Computed values

Calculations on 2H-CuAlO2 (P63/mmc) (-3% uniaxial strain along [1-100]) with PBEsol yield a calculated minimum direct energy gap of 2.368 eV.
With r2SCAN0, we obtain for ScCoH6 (R-3m) a calculated minimum direct energy gap of 2.968 eV.
Calculations on CaB2C2 (Pnnm) with HISS yield a calculated minimum direct energy gap of 1.298 eV.
With BEEF-vdW, we obtain for Li4SrAs2 (R-3m) (on the lattice of Li4SrP2) a calculated minimum direct energy gap of 1.588 eV.
With r2SCAN+D3(BJ)-ATM, we obtain for SrSnF6 (P312) (+5.4% [11-20]/[1-100] shear strain) a calculated minimum direct energy gap of 6.610 eV.
With r2SCAN, we obtain for KRb3Ag4Se4 (I4mm) a calculated minimum direct energy gap of 0.960 eV.
Calculations on BeTe (F-43m) with HSE06 yield a calculated minimum direct energy gap of 4.502 eV. In experiments on it, the smallest direct gap is 4.1 eV (298 K).
Calculations on Na2HfSeO6 (R-3) (in the Na2HfTeO6 lattice) with HISS+SOC yield a calculated minimum direct energy gap of 4.459 eV.
With GW (G0W0@HSE06), we obtain for SrLa2Se2F4 (I4/mmm) (in the SrLa2S2F4 lattice) a calculated minimum direct energy gap of 2.979 eV.
Calculations on B2Al4P5As (P3m1) with AM05 yield a calculated minimum direct energy gap of 0.646 eV.
Calculations on BiIn2SbTe6 (Pm) (+3% biaxial strain in the (001) plane) with HSE06+D3(BJ) yield a calculated minimum direct energy gap of 0.714 eV.
Calculations on In4BAs2PSb2 (Cm) ((001) in-plane biaxial strain of -1.6%) with HSE12s+SOC yield a calculated minimum direct energy gap of 0.393 eV, a strain energy per atom of 4.990 meV/atom and an average in-plane stress (tensile positive) of -1.915 GPa.